Simulation summary

[HSEsol] PtNi₂Al₃ [P4/mmm, #123] (remark: without LO-TO splitting): highest-frequency Γ mode without LO–TO splitting = 352 1/cm
[r2SCAN meta-GGA] MgHgZn3S3Te2 [Cm] (remark: without LO-TO splitting): highest-frequency Γ mode without LO–TO splitting = 340 1/cm
[HSE06 hybrid DFT] Ag₂TeI₄ [I4/m, #87], +1.6% equibiaxial strain in (100) (remark: without LO-TO splitting): highest-frequency Γ mode without LO–TO splitting = 130 1/cm
[rev-vdW-DF2] cubic antiperovskite Ca₃SnO, -0.75% equibiaxial strain in (111) (remark: without LO-TO splitting): highest-frequency Γ mode without LO–TO splitting = 337 1/cm
[GGA-PBEsol] MgCd2Zn2O5 [Imm2] (remark: without LO-TO splitting): highest-frequency Γ mode without LO–TO splitting = 561 1/cm
[DFT-LDA] Na₂ScGaS₄ [I4̄, #82] (remark: without LO-TO splitting): highest-frequency Γ mode without LO–TO splitting = 373 1/cm
[PET-OMat-S (machine-learned potential)] MgPd₂Zn₃ [P6/mmm, #191] (remark: without LO-TO splitting): highest-frequency Γ mode without LO–TO splitting = 271 1/cm
[DFT-LDA] CaSr₃S₄ [P4/mmm, #123] (remark: without LO-TO splitting): highest-frequency Γ mode without LO–TO splitting = 286 1/cm